potassium copper mercury chloride (K2Cu2HgCl6) [#12]; r²SCAN+rVV10; electric field gradient Vzz at Hg 14.5 ×10²¹ V/m²; electric field gradient asymmetry η at the mercury nucleus 0.25; absolute value of eQV_zz/h at the mercury nucleus 136 MHz; Hg NQR frequency ν_NQR (highest line) 68.6 MHz